DFT results

(001) tetragonal ScCoC$_2$ surface in No. 129, ScC termination above C by r2SCAN => outer atoms move out from slab middle (C) 0.03 Å, outer atoms move out from slab middle (Sc) -0.10 Å